Simulation summary

monoclinic NbO4Sm (P21/c) by DFT (r2SCAN) → crystal density 6.57 g/cm³, decomposition energy (negative if stable) 48 meV/atom
orthorhombic CF4KLuMgN2 (Pnma) by DFT (r2SCAN) → crystal density 4.03 g/cm³, decomposition energy (negative if stable) 77 meV/atom, cohesive energy E_c 5.40 eV atom⁻¹
tetragonal GaGeNa (P4/nmm) by DFT (r2SCAN) → crystal density 4.27 g/cm³, decomposition energy (negative if stable) 35 meV/atom, cohesive energy E_c 2.79 eV atom⁻¹, density of states at the Fermi energy 0.17 per eV per atom
orthorhombic CuHg4Mg6 (Ibam) by DFT (r2SCAN) → crystal density 7.40 g/cm³, cohesive energy E_c 1.59 eV atom⁻¹, density of states at the Fermi energy 0.321 per eV per atom
KCuH2 (I4/mcm) by r2SCAN+rVV10 → crystal density 2.89 g/cm³, cohesive energy E_c 2.50 eV atom⁻¹
rhombohedral Bi2CaPb2Sb2 (R-3m) by DFT (r2SCAN) → crystal density 7.66 g/cm³, decomposition energy (negative if stable) -3 meV/atom, cohesive energy E_c 2.86 eV atom⁻¹, density of states at the Fermi energy 0.06 per eV per atom
Nb3TeCl7 (P-3m1) by r2SCAN+rVV10 → crystal density 4.18 g/cm³, decomposition energy (negative if stable) -39 meV/atom, cohesive energy E_c 4.46 eV atom⁻¹
hexagonal B2La (P6/mmm) by DFT (r2SCAN) → crystal density 6.42 g/cm³, decomposition energy (negative if stable) 258 meV/atom, cohesive energy E_c 5.70 eV atom⁻¹, density of states at the Fermi energy 0.59 per eV per atom
Ba2PtH4 (I4/mmm) by DFT (r2SCAN) → crystal density 6.00 g/cm³, decomposition energy (negative if stable) 66 meV/atom, cohesive energy E_c 3.36 eV atom⁻¹, density of states at the Fermi energy 0.39 per eV per atom
CsSrH3 (Pm-3m) by DFT (r2SCAN) → crystal density 3.23 g/cm³, cohesive energy E_c 2.38 eV atom⁻¹
orthorhombic LiN3Th2 (Immm) by r2SCAN+rVV10 → crystal density 9.86 g/cm³, decomposition energy (negative if stable) 63 meV/atom, cohesive energy E_c 6.38 eV atom⁻¹
tetragonal As2O3Pr2Sc2 (I4/mmm) by DFT (r2SCAN) → crystal density 5.64 g/cm³, density of states at the Fermi energy 0.066 per eV per atom
tetragonal H3IrMg2 (P4/mmm) by DFT (r2SCAN) → crystal density 6.03 g/cm³, decomposition energy (negative if stable) 23 meV/atom, cohesive energy E_c 3.34 eV atom⁻¹, density of states at the Fermi energy 0.08 per eV per atom
spinel FeRh2S4 by DFT (r2SCAN) → crystal density 5.38 g/cm³, cohesive energy E_c 4.50 eV atom⁻¹
trigonal CeLaO6Ta (P321) by DFT (r2SCAN) → crystal density 7.06 g/cm³, cohesive energy E_c 7.15 eV atom⁻¹
triclinic Bi2C4O6 (P-1) by r2SCAN+rVV10 → crystal density 5.63 g/cm³, cohesive energy E_c 5.26 eV atom⁻¹